Calculated properties

Within DFT (r2SCAN), the Mn_Ga-B_Ga associate in wurtzite gallium(III) nitride (P63mc, No. 186) (charge -1, C1 symmetry, local vibrational mode: the highest of 7, mainly a stretch of N-B) is found to have a ¹¹B→¹⁰B isotope shift of the harmonic frequency for the defect's B atom of 21.6 cm^-1 and a harmonic wavenumber shift Δν for ¹⁵N-for-¹⁴N substitution at one nitrogen atom 1.58 Å from the defect's boron of -4.7 cm^-1. Within DFT (r2SCAN), the H_i-Al_Si associate in 3C-silicon carbide (3C polytype, charge 0, Cs symmetry, local vibrational mode: the 2nd highest of 3, a bend or wag of H across its bond to C) is found to have a change in harmonic wavenumber upon deuteration at the defect's H site of -392.1 cm^-1, a ν(H)/ν(D) (harmonic, H → D at the defect) of 1.361 and a change in harmonic vibrational frequency when carbon-13 replaces one carbon-12 atom 1.10 Å from the defect's hydrogen of -2.0 cm^-1. Cu on Zn's site next to interstitial Li in wurtzite ZnO (P63mc) (charge 0, Cs symmetry, local vibrational mode: the 4th highest of 7) was studied in DFT (r2SCAN) (remark: its lab check passed, but had no case like this; may lie within the host's longitudinal optical band), where its change in harmonic vibrational wavenumber on substituting ⁶Li for ⁷Li in the defect equals 12.4 cm^-1. The C_N-C_N associate in 2H-aluminum nitride (charge +4, Cs symmetry, local vibrational mode: the only one, mainly a stretch of C-C) was studied in DFT (r2SCAN), where its harmonic vibrational frequency shift on substituting ¹³C for both ¹²C atoms of the defect equals -72.0 cm^-1. Within DFT (r2SCAN), the N_O-C_O associate in HZO (Pc, No. 7) (polar orthorhombic phase, Hf and Zr in alternate (001) planes, charge +3, at a 4-fold site of O and a 3-fold site of O, C1 symmetry, local vibrational mode: the highest of 3, shared by the defect's C and N) (remark: its lab check passed, but had no case like this; the structure may be metastable in r2SCAN) is found to have an isotopic shift in harmonic frequency on replacing the defect's ¹⁴N with ¹⁵N of -21.3 cm^-1 and a Δω_harm (¹²C→¹³C at defect C) of -30.0 cm^-1. Within DFT (r2SCAN), the Va_O-Al_Y associate in cubic yttrium(III) oxide (Ia-3, No. 206) (charge +2, C1 symmetry, local vibrational mode: the 2nd highest of 3, mostly of atoms other than the defect's Al) (remark: its lab check passed, but had no case like this; the structure may be metastable in r2SCAN; may lie within the host's longitudinal optical band) is found to have a harmonic wavenumber shift Δν for ¹⁸O-for-¹⁶O substitution at one oxygen atom 1.83 Å from the defect's aluminum of -14.9 cm^-1. Within DFT (r2SCAN), N on O's site next to Na on Mg's site in MgO (Fm-3m) (charge +4, Cs symmetry, local vibrational mode: the 2nd highest of 3) (remark: its lab check passed, but had no case like this) is found to have an isotopic shift in harmonic frequency on replacing the defect's ¹⁴N with ¹⁵N of -14.9 cm^-1. Within DFT (r2SCAN), the Va_As-Si_Ga associate in zinc-blende gallium(III) arsenide (charge 0, Cs symmetry, local vibrational mode: the 2nd highest of 3) is found to have a Δω_harm (²⁸Si→³⁰Si at defect Si) of -6.9 cm^-1. Si on Hf's site next to interstitial O in HfO2 (Pca21) (charge 0, C1 symmetry, local vibrational mode: the only one, mainly a stretch of O-O) was studied in DFT (r2SCAN) (remark: its lab check passed, but had no case like this; the structure may be metastable in r2SCAN), where its change in harmonic vibrational frequency upon ¹⁸O labeling of the ¹⁶O atom of the defect equals -30.5 cm^-1 and its harmonic mode shift Δν upon ¹⁸O labeling of one ¹⁶O site 1.43 Å away from the defect O equals -25.4 cm^-1. C on O's site next to Si on Al's site in alpha-Al2O3 (R-3c) (charge +2, C1 symmetry, local vibrational mode: the only one, shared by the defect's C and Si) was studied in DFT (r2SCAN) (remark: its lab check passed, but had no case like this), where its Δω_harm (¹²C→¹³C at defect C) equals -23.2 cm^-1 and its Δω_harm (²⁸Si→³⁰Si at defect Si) equals -5.2 cm^-1. The H_i-Ga_Sn associate in rutile stannic oxide (charge 0, Cs symmetry, local vibrational mode: the 3rd highest of 4, a bend or wag of H across its bond to O) was studied in DFT (r2SCAN), where its harmonic wavenumber shift Δν for ¹⁸O-for-¹⁶O substitution at one oxygen atom 0.98 Å from the defect's hydrogen equals -4.6 cm^-1. Within DFT (r2SCAN), the N_O-N_O associate in hexagonal lanthanum(III) oxide (P-3m1, No. 164) (charge +2, at a 6-fold site of O and a 4-fold site of O, Cs symmetry, local vibrational mode: the only one, mainly a stretch of N-N) (remark: its lab check passed, but had no case like this) is found to have a ¹⁴N → ¹⁵N isotope shift of the harmonic frequency with both defect N atoms substituted of -50.1 cm^-1. O on P's site next to O on P's site in zinc-blende GaP (F-43m) (charge +2, C2v symmetry, local vibrational mode: the 3rd highest of 6 found about its light atoms, shared by the defect's O and O) was studied in DFT (r2SCAN) (remark: may lie within the host's longitudinal optical band), where its harmonic wavenumber shift Δν̃ of the doubly ¹⁸O-labeled defect relative to the ¹⁶O/¹⁶O defect equals -16.8 cm^-1. The O_i-Sb_Si associate in zinc-blende SiGe (an ordered alloy, charge -1, Cs symmetry, local vibrational mode: the 2nd highest of 8) was studied in DFT (r2SCAN), where its change in harmonic vibrational frequency upon ¹⁸O labeling of the ¹⁶O atom of the defect equals -17.0 cm^-1. The Va_Ga-S_As associate in CuAu-I ordered InGaAs2 (P-4m2, No. 115) (In and Ga in alternate (001) planes (the real alloy is mostly random), charge -2, Cs symmetry, local vibrational mode: the highest of 2, mainly a stretch of Ga-S) was studied in DFT (r2SCAN), where its harmonic frequency shift Δω for ³⁴S relative to ³²S at the defect's sulfur site equals -6.6 cm^-1. The Va_P-C_P associate in zinc-blende indium(III) phosphide (F-43m, No. 216) (charge +2, Cs symmetry, local vibrational mode: the highest of 3, mainly a stretch of In-C) was studied in DFT (r2SCAN), where its Δω_harm (¹²C→¹³C at defect C) equals -21.7 cm^-1. Within DFT (r2SCAN), the N_Si-Al_Si associate in silicon-I (charge -1, Cs symmetry, local vibrational mode: the highest of 2) is found to have an isotopic shift in harmonic frequency on replacing the defect's ¹⁴N with ¹⁵N of -19.6 cm^-1. The Va_Se-N_Se associate in zinc-blende ZnSe (charge +1, Cs symmetry, local vibrational mode: the 3rd highest of 4, mainly a stretch of Zn-N) was studied in DFT (r2SCAN) (remark: the structure may be metastable in r2SCAN), where its isotopic shift in harmonic frequency on replacing the defect's ¹⁴N with ¹⁵N equals -15.4 cm^-1. The point defect B_i in boron nitride (F-43m, No. 216) (charge 0, C2v symmetry, local vibrational mode: the 3rd highest of 3) was studied in DFT (r2SCAN) (remark: may lie within the host's longitudinal optical band), where its ¹¹B→¹⁰B isotope shift of the harmonic frequency for the defect's B atom equals 30.7 cm^-1.